We ran MACE-MPA-0 (machine-learned potential) on Cu3Au-type TaIr3 and found that its heat of formation is -0.68 eV/atom.